DFT results

Mn2Al13 [P-1] by r2SCAN meta-GGA -> C44 22.5 GPa, C55 62.8 GPa, C66 36.8 GPa, C14 4.9 GPa, C15 4.3 GPa, C16 -1.2 GPa